Simulation summary

Compound  Space group  System  Theory  Result
Ag9InSn2  P-6m2, #187  -2.4% biaxial strain in the (11-20) plane  PET-OMat-S (machine-learned potential)  energy difference ΔE with respect to the unstrained lattice 4.169 meV atom⁻¹; average in-plane stress (tensile positive) -1.192 GPa
tetragonal SrC2  I4/mmm, #139  +3% uniaxial strain along [001]  DFT-PBE  energy difference ΔE with respect to the unstrained lattice 7.079 meV atom⁻¹; applied uniaxial stress (σ > 0 for tension) 4.157 GPa